Computed values

formula & symmetry & theory & reflectivity at 450 nm [%] & reflectivity at 550 nm [%] & reflectivity at 633 nm [%] & reflectivity at 650 nm [%] \\
\hline
MgPdAuSn & F-43m, No. 216 & r2SCAN & 63 & 61 & 58 & 57 \\